crystal; space group; case; theory; result; expt.
K3RuNb2O6(BO3)2; Ima2, no. 46; -; r2SCAN meta-GGA; "density 3.99 g/cm³; energy above competing phases 23 meV/atom; cohesive energy 5.80 eV/atom"; -
CaNi4Si4; I4/m; (310) surface, no spin; r2SCAN meta-GGA; work function 4.15 eV; -
LiZn3Ti2V2N8; P-4, no. 81; -; r2SCAN meta-GGA; volume 11.6 Å³ per atom; -
Hf3Sb; Pm-3n, no. 223; -; r2SCAN meta-GGA; bulk modulus 118 GPa; -
NiSnSb2S6; P21/c, no. 14; -; r2SCAN+rVV10; "density 4.86 g/cm³; cohesive energy 3.62 eV/atom"; -
MnZr3N5; P1, no. 1; -; r2SCAN meta-GGA; "largest atomic moment 3.22 μB; magnetisation 0.00 T; lead of parallel spins over the best other order -36 meV per magnetic atom"; -
AuGa3O6; Pmna, no. 53; -; r2SCAN meta-GGA; formation energy -1.52 eV per atom; -
wurtzite AgBr; -; -; r2SCAN meta-GGA; "shear modulus 2 GPa; Young's modulus 7 GPa"; AgBr (Fm-3m): shear modulus = 8.7 GPa (isotropic-solid value), Young's modulus = 24.7 GPa